Relaxed structures from a DFT study of a Ga vacancy near the interface of pseudomorphic Al0.25Ga0.75N on GaN(0001)

They can include metastable forms and reference structures, such as a clean host or a free molecule. Learned potentials proposed many of the starting structures, and made any amorphous part.

A periodic cell (Al40Ga279N320, charge -1, net moment 2 μB), relaxed in HSE06:
639
Lattice="12.7344 11.0283 0 -12.7344 11.0283 0 0 0 25.7721" pbc="T T T"
N -0.004 1.838 0.718
N -4.782 4.595 0.716
N -1.597 4.595 0.714
N 1.58 4.596 0.704
N 4.785 4.597 0.704
N -6.369 7.352 0.67
N -3.187 7.355 0.712
N -0.005 7.355 0.666
N 3.182 7.356 0.711
N 6.369 7.355 0.666
N -11.144 10.105 0.714
N -7.961 10.105 0.714
N -4.774 10.108 0.715
N -1.596 10.11 0.715
N 1.593 10.11 0.714
N 4.772 10.11 0.714
N 7.96 10.11 0.715
N 11.139 10.108 0.715
N -9.552 12.851 0.677
N -6.365 12.867 0.718
N -3.182 12.866 0.672
N 0 12.87 0.715
N 3.182 12.868 0.67
N 6.365 12.87 0.715
N 9.547 12.866 0.672
N -4.772 15.623 0.714
N -1.587 15.623 0.716
N 1.59 15.624 0.715
N 4.775 15.624 0.715
N -3.183 18.384 0.712
N -0.001 18.38 0.67
N 3.182 18.383 0.713
Ga -3.187 3.672 1.335
Ga -0.004 3.679 1.342
Ga 3.182 3.675 1.313
Ga -4.781 6.436 1.335
Ga -1.588 6.437 1.331
Ga 1.585 6.437 1.324
Ga 4.779 6.437 1.324
Ga -9.552 9.191 1.349
Ga -6.366 9.184 1.336
Ga -3.184 9.19 1.347
Ga -0.001 9.185 1.332
Ga 3.182 9.189 1.344
Ga 6.366 9.185 1.332
Ga 9.548 9.19 1.347
Ga -11.145 11.947 1.339
Ga -7.959 11.947 1.339
Ga -4.769 11.95 1.336
Ga 1.596 11.95 1.335
Ga 4.769 11.95 1.335
Ga 11.133 11.95 1.336
Ga -1.596 11.95 1.336
Ga 7.961 11.95 1.336
Ga -6.366 14.707 1.342
Ga -3.182 14.7 1.335
Ga 0 14.705 1.35
Ga 3.182 14.7 1.336
Ga 6.364 14.705 1.35
Ga -4.781 17.465 1.331
Ga -1.589 17.465 1.335
Ga 1.586 17.465 1.336
Ga 4.779 17.465 1.336
Ga -0.004 20.212 1.336
N -3.186 3.674 3.295
N -0.003 3.676 3.299
N 3.182 3.674 3.281
N -4.779 6.435 3.295
N -1.592 6.435 3.292
N 1.588 6.435 3.288
N 4.776 6.435 3.288
N -9.552 9.191 3.303
N -6.368 9.188 3.295
N -3.185 9.191 3.302
N -0.001 9.189 3.293
N 3.182 9.191 3.3
N 6.366 9.189 3.293
N 9.549 9.191 3.302
N -11.144 11.947 3.296
N -7.96 11.947 3.296
N -4.773 11.948 3.295
N -1.594 11.949 3.295
N 1.593 11.949 3.295
N 4.772 11.949 3.295
N 7.958 11.949 3.295
N 11.138 11.948 3.295
N -6.367 14.704 3.299
N -3.183 14.702 3.295
N 0 14.705 3.304
N 3.182 14.703 3.295
N 6.365 14.705 3.304
N -4.778 17.463 3.292
N -1.591 17.463 3.295
N 1.589 17.463 3.295
N 4.776 17.463 3.295
N -0.002 20.216 3.295
Ga -0.003 1.839 3.928
Ga -4.776 4.596 3.93
Ga -1.594 4.596 3.927
Ga 1.593 4.596 3.921
Ga 4.772 4.596 3.921
Ga -6.368 7.352 3.934
Ga -3.184 7.351 3.929
Ga 0 7.352 3.928
Ga 3.182 7.35 3.923
Ga 6.365 7.352 3.928
Ga -11.145 10.11 3.931
Ga -7.959 10.11 3.931
Ga -4.777 10.11 3.93
Ga -1.591 10.11 3.929
Ga 1.59 10.11 3.928
Ga 4.775 10.11 3.928
Ga 7.956 10.11 3.929
Ga 11.141 10.11 3.93
Ga -9.552 12.869 3.927
Ga -6.367 12.867 3.928
Ga -3.184 12.867 3.933
Ga 0 12.866 3.93
Ga 3.182 12.867 3.933
Ga 6.365 12.866 3.93
Ga 9.548 12.867 3.933
Ga -4.776 15.625 3.927
Ga -1.593 15.624 3.93
Ga 1.592 15.625 3.931
Ga 4.773 15.625 3.931
Ga -3.186 18.38 3.929
Ga -0.002 18.381 3.934
Ga 3.182 18.38 3.931
N -0.002 1.838 5.886
N -4.777 4.596 5.888
N -1.594 4.596 5.885
N 1.591 4.595 5.881
N 4.774 4.595 5.881
N -6.369 7.352 5.89
N -3.185 7.352 5.887
N -0.001 7.352 5.886
N 3.182 7.352 5.883
N 6.366 7.352 5.886
N -11.144 10.109 5.888
N -7.96 10.109 5.888
N -4.777 10.109 5.888
N -1.593 10.11 5.887
N 1.59 10.11 5.886
N 4.774 10.11 5.886
N 7.957 10.11 5.887
N 11.142 10.109 5.888
N -9.552 12.867 5.885
N -6.368 12.866 5.886
N -3.184 12.867 5.889
N -0.001 12.866 5.888
N 3.182 12.867 5.889
N 6.366 12.866 5.888
N 9.549 12.867 5.889
N -4.776 15.624 5.885
N -1.593 15.624 5.888
N 1.591 15.624 5.888
N 4.774 15.624 5.888
N -3.185 18.38 5.887
N -0.001 18.381 5.89
N 3.182 18.38 5.888
Ga -3.185 3.677 6.522
Ga -0.001 3.677 6.519
Ga 3.182 3.677 6.518
Ga -4.776 6.433 6.523
Ga -1.593 6.433 6.521
Ga 1.591 6.433 6.518
Ga 4.773 6.433 6.518
Ga -9.552 9.191 6.524
Ga -6.368 9.191 6.524
Ga -3.184 9.19 6.523
Ga -0.001 9.19 6.521
Ga 3.182 9.19 6.52
Ga 6.366 9.19 6.521
Ga 9.549 9.19 6.523
Ga -11.144 11.948 6.521
Ga -7.96 11.948 6.521
Ga -4.777 11.948 6.523
Ga -1.592 11.947 6.523
Ga 1.59 11.947 6.523
Ga 4.774 11.947 6.523
Ga 7.957 11.947 6.523
Ga 11.142 11.948 6.523
Ga -6.369 14.705 6.519
Ga -3.185 14.705 6.522
Ga -0.001 14.705 6.524
Ga 3.182 14.705 6.524
Ga 6.366 14.705 6.524
Ga -4.777 17.461 6.521
Ga -1.594 17.462 6.523
Ga 1.591 17.462 6.524
Ga 4.774 17.462 6.524
Ga -0.002 20.219 6.524
N -3.185 3.677 8.478
N -0.001 3.676 8.478
N 3.182 3.677 8.474
N -4.776 6.433 8.479
N -1.593 6.433 8.477
N 1.591 6.433 8.474
N 4.774 6.433 8.474
N -9.552 9.19 8.482
N -6.368 9.191 8.479
N -3.185 9.19 8.481
N -0.001 9.191 8.477
N 3.182 9.19 8.479
N 6.366 9.191 8.477
N 9.549 9.19 8.481
N -11.144 11.947 8.476
N -7.96 11.947 8.476
N -4.777 11.947 8.478
N -1.592 11.947 8.479
N 1.59 11.947 8.479
N 4.774 11.947 8.479
N 7.957 11.947 8.479
N 11.141 11.947 8.478
N -6.368 14.705 8.478
N -3.185 14.705 8.478
N -0.001 14.705 8.482
N 3.182 14.705 8.48
N 6.366 14.705 8.482
N -4.776 17.462 8.477
N -1.593 17.462 8.479
N 1.591 17.462 8.48
N 4.774 17.462 8.48
N -0.001 20.219 8.479
Ga -0.001 1.837 9.114
Ga -4.775 4.596 9.117
Ga -1.594 4.596 9.115
Ga 1.592 4.596 9.113
Ga 4.773 4.596 9.113
Ga -6.368 7.352 9.115
Ga -3.184 7.351 9.116
Ga -0.001 7.352 9.112
Ga 3.182 7.35 9.113
Ga 6.365 7.352 9.112
Ga -11.145 10.111 9.116
Ga -7.959 10.111 9.116
Ga -4.777 10.11 9.116
Ga -1.591 10.11 9.116
Ga 1.59 10.109 9.115
Ga 4.775 10.109 9.115
Ga 7.956 10.11 9.116
Ga 11.142 10.11 9.116
Ga -9.552 12.867 9.111
Ga -6.369 12.866 9.114
Ga -3.185 12.867 9.113
Ga -0.001 12.865 9.117
Ga 3.182 12.866 9.114
Ga 6.366 12.865 9.117
Ga 9.549 12.867 9.113
Ga -4.776 15.624 9.115
Ga -1.594 15.624 9.117
Ga 1.592 15.624 9.118
Ga 4.773 15.624 9.118
Ga -3.185 18.379 9.116
Ga -0.002 18.381 9.115
Ga 3.182 18.379 9.117
N -0.001 1.835 11.07
N -4.774 4.597 11.073
N -1.596 4.597 11.07
N 1.593 4.597 11.068
N 4.772 4.597 11.068
N -3.185 7.35 11.072
N 3.182 7.349 11.068
N -6.368 7.352 11.068
N -0.001 7.352 11.064
N 6.366 7.352 11.064
N -11.146 10.111 11.072
N -7.958 10.111 11.072
N -4.778 10.11 11.072
N -1.59 10.111 11.072
N 1.588 10.111 11.071
N 4.777 10.111 11.071
N 7.955 10.111 11.072
N 11.143 10.11 11.072
N -9.552 12.866 11.064
N -6.368 12.864 11.07
N -3.184 12.866 11.066
N -0.001 12.864 11.073
N 3.182 12.866 11.068
N 6.366 12.864 11.073
N 9.549 12.866 11.066
N -4.774 15.625 11.07
N -1.595 15.625 11.073
N 1.593 15.625 11.074
N 4.772 15.625 11.074
N -3.185 18.378 11.072
N -0.001 18.38 11.068
N 3.182 18.378 11.073
Ga -3.184 3.674 11.712
Ga -0.001 3.677 11.699
Ga 3.182 3.675 11.71
Ga -4.778 6.434 11.713
Ga -1.59 6.434 11.712
Ga 1.589 6.434 11.71
Ga 4.776 6.434 11.71
Ga -9.552 9.191 11.7
Ga -6.368 9.188 11.712
Ga -3.184 9.19 11.701
Ga -0.001 9.187 11.712
Ga 3.182 9.189 11.7
Ga 6.365 9.187 11.712
Ga 9.549 9.19 11.701
Ga -11.141 11.95 11.711
Ga -7.963 11.95 11.711
Ga -4.774 11.949 11.711
Ga -1.595 11.948 11.713
Ga 1.593 11.947 11.713
Ga 4.772 11.947 11.713
Ga 7.96 11.948 11.713
Ga 11.139 11.949 11.711
Ga -6.369 14.705 11.699
Ga -3.186 14.702 11.712
Ga -0.002 14.704 11.702
Ga 3.182 14.702 11.713
Ga 6.366 14.704 11.702
Ga -4.779 17.462 11.712
Ga -1.592 17.463 11.713
Ga 1.588 17.463 11.713
Ga 4.776 17.463 11.713
Ga -0.002 20.217 11.712
N -0.001 3.677 13.643
N -9.552 9.19 13.646
N -3.184 9.19 13.648
N 3.182 9.19 13.645
N 9.549 9.19 13.648
N -6.368 14.705 13.643
N -0.001 14.704 13.648
N 6.366 14.704 13.648
N -3.185 3.641 13.67
N 3.182 3.642 13.665
N -4.806 6.451 13.672
N -1.562 6.45 13.669
N 1.56 6.45 13.666
N 4.804 6.45 13.666
N -6.368 9.155 13.671
N -0.001 9.155 13.67
N 6.366 9.155 13.67
N -11.113 11.965 13.669
N -7.99 11.965 13.669
N -4.745 11.964 13.669
N -1.622 11.964 13.671
N 1.621 11.964 13.671
N 4.744 11.964 13.671
N 7.987 11.964 13.671
N 11.11 11.964 13.669
N -3.185 14.669 13.67
N 3.182 14.67 13.672
N -4.807 17.479 13.669
N -1.564 17.479 13.672
N 1.56 17.479 13.673
N 4.804 17.479 13.673
N -0.002 20.184 13.671
Ga -0.002 1.842 14.287
Ga -4.777 4.594 14.292
Ga -1.59 4.594 14.291
Ga 1.59 4.595 14.291
Ga 4.775 4.595 14.291
Al -6.367 7.353 14.277
Ga -3.182 7.353 14.292
Al 0.001 7.35 14.277
Ga 3.182 7.352 14.292
Al 6.364 7.35 14.277
Ga -11.143 10.109 14.289
Ga -7.962 10.109 14.289
Ga -4.774 10.109 14.291
Ga -1.593 10.107 14.292
Ga 1.593 10.106 14.291
Ga 4.772 10.106 14.291
Ga 7.958 10.107 14.292
Ga 11.138 10.109 14.291
Al -9.552 12.87 14.277
Ga -6.367 12.87 14.287
Al -3.184 12.866 14.276
Ga -0.001 12.867 14.291
Al 3.182 12.865 14.277
Ga 6.366 12.867 14.291
Al 9.549 12.866 14.276
Ga -4.78 15.623 14.291
Ga -1.593 15.622 14.292
Ga 1.589 15.623 14.291
Ga 4.776 15.623 14.291
Ga -3.187 18.382 14.292
Al -0.002 18.381 14.277
Ga 3.182 18.384 14.292
N -0.005 1.873 16.238
N -4.807 4.578 16.245
N -1.563 4.577 16.242
N 1.56 4.577 16.238
N 4.804 4.577 16.238
N -6.368 7.352 16.171
N -3.183 7.386 16.246
N -0.001 7.351 16.168
N 3.182 7.386 16.239
N 6.366 7.351 16.168
N -11.114 10.09 16.242
N -7.99 10.09 16.242
N -4.745 10.092 16.245
N -1.622 10.091 16.245
N 1.622 10.091 16.244
N 4.743 10.091 16.244
N 7.987 10.091 16.245
N 11.109 10.091 16.245
N -9.552 12.869 16.169
N -6.365 12.901 16.238
N -3.183 12.866 16.169
N 0 12.901 16.245
N 3.182 12.866 16.17
N 6.365 12.901 16.245
N 9.548 12.866 16.169
N -4.807 15.606 16.242
N -1.563 15.606 16.245
N 1.561 15.607 16.246
N 4.804 15.607 16.246
N -3.187 18.415 16.246
N -0.002 18.381 16.171
N 3.182 18.417 16.247
Al -9.552 9.194 16.847
Al -3.183 9.189 16.848
Al 3.182 9.185 16.849
Al 9.547 9.189 16.848
Ga -11.14 11.954 16.841
Ga -7.964 11.954 16.841
Al -0.002 14.704 16.847
Al 6.366 14.704 16.847
Ga -3.182 3.668 16.854
Al 0.003 3.678 16.851
Ga 3.182 3.679 16.865
Ga -4.781 6.437 16.852
Ga -1.581 6.435 16.857
Ga 1.586 6.433 16.862
Ga 4.779 6.433 16.862
Ga -6.367 9.183 16.851
Ga 0.001 9.177 16.854
Ga 6.364 9.177 16.854
Ga 1.598 11.949 16.852
Ga 4.767 11.949 16.852
Ga -4.769 11.953 16.852
Ga -1.6 11.951 16.852
Ga 7.964 11.951 16.852
Ga 11.134 11.953 16.852
Al -6.372 14.706 16.851
Ga -3.188 14.697 16.854
Ga 3.182 14.695 16.851
Ga -4.789 17.463 16.857
Ga -1.588 17.466 16.852
Ga 1.583 17.467 16.851
Ga 4.782 17.467 16.851
Ga -0.002 20.212 16.851
N -0.005 3.67 18.729
N -9.552 9.195 18.74
N -3.182 9.189 18.739
N 3.182 9.192 18.737
N 9.547 9.189 18.739
N -6.365 14.698 18.729
N 0.001 14.705 18.738
N 6.363 14.705 18.738
N -3.188 3.638 18.806
N 3.182 3.644 18.807
N -1.558 6.449 18.809
N -4.809 6.452 18.807
N 1.561 6.453 18.8
N 4.803 6.453 18.8
N -6.367 9.154 18.807
N 0 9.152 18.806
N 6.365 9.152 18.806
N -11.119 11.966 18.793
N -7.985 11.966 18.793
N -4.739 11.964 18.806
N -1.622 11.966 18.806
N 1.624 11.967 18.807
N 4.741 11.967 18.807
N 7.987 11.966 18.806
N 11.103 11.964 18.806
N -3.181 14.666 18.806
N 3.182 14.668 18.807
N -4.811 17.477 18.809
N -1.561 17.481 18.807
N 1.559 17.483 18.808
N 4.806 17.483 18.808
N -0.002 20.182 18.807
Ga -0.004 1.855 19.41
Ga -4.783 4.591 19.412
Ga -1.576 4.585 19.423
Al 0.009 7.344 19.422
Ga 3.182 7.35 19.418
Al 6.355 7.344 19.422
Al -6.366 7.354 19.41
Ga -3.178 7.357 19.415
Ga -11.14 10.114 19.411
Ga -7.964 10.114 19.411
Ga -4.766 10.106 19.412
Ga -1.595 10.103 19.413
Ga 1.6 10.101 19.413
Ga 4.765 10.101 19.413
Ga 7.96 10.103 19.413
Ga 11.13 10.106 19.412
Al -9.552 12.884 19.359
Ga -6.365 12.884 19.41
Al -3.181 12.867 19.41
Ga 0.001 12.874 19.412
Al 3.182 12.866 19.41
Ga 6.364 12.874 19.412
Al 9.546 12.867 19.41
Ga -4.794 15.613 19.423
Ga -1.587 15.619 19.412
Ga 1.584 15.621 19.411
Ga 4.781 15.621 19.411
Ga -3.191 18.385 19.415
Al -0.003 18.382 19.41
Ga 3.182 18.394 19.412
Ga 1.591 4.584 19.489
Ga 4.774 4.584 19.489
N -9.552 12.624 21.226
N -6.369 7.352 21.3
N -0.011 7.378 21.305
N 6.376 7.378 21.305
N -3.172 12.866 21.3
N 3.182 12.871 21.3
N 9.536 12.866 21.3
N -0.001 18.38 21.3
N -0.025 1.873 21.37
N -4.827 4.578 21.369
N -1.61 4.57 21.377
N 1.414 4.632 21.352
N 4.951 4.632 21.352
N -3.187 7.39 21.372
N 3.182 7.394 21.371
N -11.121 10.089 21.372
N -7.983 10.089 21.372
N -4.739 10.09 21.371
N -1.626 10.098 21.371
N 1.625 10.097 21.371
N 4.74 10.097 21.371
N 7.99 10.098 21.371
N 11.103 10.09 21.371
N -6.345 12.901 21.37
N 0.005 12.907 21.37
N 6.36 12.907 21.37
N -4.759 15.598 21.377
N -1.542 15.606 21.369
N 1.563 15.609 21.37
N 4.801 15.609 21.37
N -3.182 18.419 21.372
N 3.182 18.425 21.371
Ga -3.205 3.668 21.974
Al -0.004 3.696 21.964
Ga -4.782 6.437 21.971
Ga -1.574 6.432 21.963
Ga 1.591 6.392 21.952
Ga 4.773 6.391 21.952
Al -9.552 9.201 21.972
Ga -6.36 9.179 21.971
Al -3.179 9.189 21.972
Ga 0 9.183 21.971
Al 3.182 9.18 21.971
Ga 6.364 9.183 21.971
Al 9.544 9.189 21.972
Ga -11.187 11.959 21.99
Ga -7.917 11.959 21.99
Ga -4.755 11.954 21.971
Ga -1.594 11.952 21.972
Ga 1.601 11.95 21.972
Ga 4.764 11.95 21.972
Ga 7.959 11.952 21.972
Ga 11.12 11.954 21.971
Al -6.365 14.724 21.964
Ga -3.165 14.696 21.974
Al 0.007 14.706 21.974
Ga 3.182 14.697 21.973
Al 6.357 14.706 21.974
Ga -4.796 17.46 21.963
Ga -1.588 17.465 21.971
Ga 1.584 17.47 21.971
Ga 4.781 17.47 21.971
Ga -0.01 20.208 21.971
N -3.199 3.634 23.935
N -0.025 3.67 23.873
N -4.812 6.453 23.931
N -1.561 6.454 23.93
N 1.552 6.467 23.93
N 4.812 6.467 23.93
N -6.364 9.149 23.931
N -9.552 9.193 23.869
N -3.183 9.191 23.869
N -0.002 9.159 23.933
N 3.182 9.194 23.869
N 6.367 9.159 23.933
N 9.547 9.191 23.869
N -11.121 11.961 23.937
N -7.983 11.961 23.937
N -4.736 11.966 23.933
N -1.623 11.969 23.932
N 1.627 11.97 23.931
N 4.738 11.97 23.931
N 7.988 11.969 23.932
N 11.1 11.966 23.933
N -6.345 14.699 23.873
N -3.171 14.663 23.935
N 0.005 14.706 23.869
N 3.182 14.667 23.931
N 6.36 14.706 23.869
N -4.809 17.482 23.93
N -1.558 17.481 23.931
N 1.557 17.484 23.931
N 4.808 17.484 23.931
N -0.006 20.177 23.931
N 3.182 3.634 24.171
Ga -0.012 1.85 24.535
Ga -4.787 4.593 24.532
Ga -1.601 4.594 24.526
Ga 1.547 4.616 24.493
Ga 4.818 4.616 24.493
Al -6.366 7.351 24.54
Ga -3.182 7.357 24.527
Al -0.001 7.357 24.531
Ga 3.182 7.354 24.519
Al 6.366 7.357 24.531
Ga -11.146 10.099 24.532
Ga -7.958 10.099 24.532
Ga -4.768 10.108 24.53
Ga -1.595 10.109 24.53
Ga 1.597 10.107 24.529
Ga 4.768 10.107 24.529
Ga 7.96 10.109 24.53
Ga 11.132 10.107 24.53
Al -9.552 12.814 24.549
Ga -6.358 12.878 24.535
Al -3.179 12.867 24.542
Ga 0.002 12.872 24.531
Al 3.182 12.868 24.541
Ga 6.363 12.872 24.531
Al 9.544 12.867 24.542
Ga -4.768 15.622 24.526
Ga -1.583 15.621 24.532
Ga 1.588 15.623 24.532
Ga 4.777 15.623 24.532
Ga -3.187 18.385 24.527
Al -0.003 18.379 24.54
Ga 3.182 18.387 24.53
